Compound  Space group  System  Functional  Remark  Result  observed
intermetallic MgScGa$_{6}$  #123  -  PBEsol  -  density of states within about 0.2 eV of the Fermi level 0.480 states/eV per atom  -
V4CrFe3  P4/mmm  -  LDA (VWN)  -  density of states within about 0.2 eV of the Fermi level 1.223 states/eV per atom; spin polarisation near the Fermi level 36.81 %; largest spin moment on one atom 0.735 μB  -
Mn2Ni4PtPd  Pmmm  +1.5% biaxial strain in the (001) plane  HISS  -  density of states within about 0.2 eV of the Fermi level 0.213 states/eV per atom; spin polarisation near the Fermi level -25.34 %; largest spin moment on one atom 4.456 μB  -
intermetallic Fe$_{2}$Mn$_{3}$Pt$_{2}$Ni  #25  +3% biaxial strain in the (001) plane, other dimensions held  r2SCAN  -  density of states within about 0.2 eV of the Fermi level 0.734 states/eV per atom; spin polarisation near the Fermi level -56.18 %; largest spin moment on one atom 3.660 μB  -
barium hafnium iron oxide (Ba$_{2}$HfFeO$_{6}$)  #225  -  r2SCAN  -  density of states within about 0.2 eV of the Fermi level 0.150 states/eV per atom; spin polarisation near the Fermi level 100 %; largest spin moment on one atom 3.541 μB  -
intermetallic W$_{3}$Pt  #223  +2% biaxial strain in the (001) plane  vdW-DF-cx  -  density of states within about 0.2 eV of the Fermi level 0.945 states/eV per atom  -
Gd$_{4}$BiSbC$_{4}$  #123  -  PBEsol  -  density of states within about 0.2 eV of the Fermi level 0.365 states/eV per atom; spin polarisation near the Fermi level -5.81 %; largest spin moment on one atom 6.831 μB  -
Hf3Nb3Pt2  Pmm2  -4.5% uniaxial strain along [010]  HSE06  -  density of states within about 0.2 eV of the Fermi level 0.397 states/eV per atom; energy relative to the unstrained cell 39.81 meV/atom; uniaxial stress, positive in tension -16.09 GPa  -
hafnium carbide (Hf$_{2}$C)  #164  -  OFR2  -  density of states within about 0.2 eV of the Fermi level 0.656 states/eV per atom; mean Fermi velocity 3.447 10⁵ m/s  -
intermetallic TiNbCo$_{4}$Ag$_{2}$  #115  -  r2SCAN  doubtful: the cells may be in different spin or electronic states, so their differences needn't come from the stated change  density of states within about 0.2 eV of the Fermi level 0.460 states/eV per atom; spin polarisation near the Fermi level -50.23 %; largest spin moment on one atom 1.264 μB  -
Sb2Te3  I41md  -  LDA  -  density of states within about 0.2 eV of the Fermi level 0.203 states/eV per atom  -
intermetallic Rh$_{2}$Cu$_{7}$  #162  -  PBEsol+SOC  -  density of states within about 0.2 eV of the Fermi level 0.510 states/eV per atom  -
intermetallic V$_{4}$W$_{3}$  #139  +3.6% shear strain between [110] and [001]  PBEsol  -  density of states within about 0.2 eV of the Fermi level 0.949 states/eV per atom; energy relative to the unstrained cell 1.655 meV/atom; shear stress 1.500 GPa  -
iron nickel silicide (Fe$_{2}$NiSi)  #123  -  WC  -  density of states within about 0.2 eV of the Fermi level 0.656 states/eV per atom; mean Fermi velocity 2.693 10⁵ m/s; spin polarisation near the Fermi level -40.76 %; largest spin moment on one atom 2.095 μB  -
intermetallic SrCaNi$_{2}$Al$_{6}$  #38  -  PBEsol  -  density of states within about 0.2 eV of the Fermi level 0.507 states/eV per atom  -
cadmium strontium rhodium oxide (CdSr$_{2}$RhO$_{5}$)  #71  -  PBEsol  -  density of states within about 0.2 eV of the Fermi level 0.318 states/eV per atom  -
intermetallic Mn$_{4}$Pt$_{2}$CuAg  #21  +2% biaxial strain in the (001) plane  PBEsol  -  density of states within about 0.2 eV of the Fermi level 0.423 states/eV per atom; spin polarisation near the Fermi level -2.41 %; largest spin moment on one atom 3.545 μB; energy relative to the unstrained cell 10.84 meV/atom; mean in-plane stress, positive in tension 6.112 GPa  -
intermetallic CoIrAgCu  #25  -  rMS-RPBEl  -  density of states within about 0.2 eV of the Fermi level 0.747 states/eV per atom; mean Fermi velocity 3.836 10⁵ m/s; spin polarisation near the Fermi level -20.62 %; largest spin moment on one atom 1.933 μB  -
intermetallic ZrAg$_{3}$  #221  on the lattice of VAg3  r2SCAN  -  density of states within about 0.2 eV of the Fermi level 1.295 states/eV per atom; mean Fermi velocity 2.771 10⁵ m/s  -
BaRhSeO$_{6}$  #149  on the lattice of BaRhTeO6  PBEsol  doubtful: the average over energy may be far from the value at the Fermi level itself, and can even change the other way  density of states within about 0.2 eV of the Fermi level 0.540 states/eV per atom  -
intermetallic CoNiCu$_{6}$  #123  -  PBEsol  -  density of states within about 0.2 eV of the Fermi level 0.852 states/eV per atom; spin polarisation near the Fermi level -54.90 %; largest spin moment on one atom 1.375 μB  -
manganese bismuth oxide (MnBiO$_{3}$)  #221  -  r2SCAN  -  density of states within about 0.2 eV of the Fermi level 0.167 states/eV per atom; largest spin moment on one atom 3.401 μB  MnBiO3 (monoclinic perovskite, C2): ordered moment = 3.2 μB (for Mn, 20 K, neutron powder diffraction)
W2Si3C5  Imm2  +3% uniaxial strain along [010], other dimensions held  mBEEF  -  density of states within about 0.2 eV of the Fermi level 0.369 states/eV per atom  -
NbRh8  I4/mmm  -  OFR2  -  density of states within about 0.2 eV of the Fermi level 1.106 states/eV per atom  -